Simulation summary

When tetragonal sulfur monoxide (SO) (I4) is calculated with r2SCAN+rVV10, the volumetric mass density is 2.02 g/cc, the E_compound − E_competing phases is 26 meV per atom and the E_coh is 3.74 eV per atom.

We ran r²SCAN on hexagonal SrNiPd4 (P-6m2) and found that its volumetric mass density is 8.80 g/cc, its E_compound − E_competing phases is 75 meV per atom, its E_coh is 4.10 eV per atom and its electronic density of states at the Fermi level N(EF) is 0.60 per eV per atom.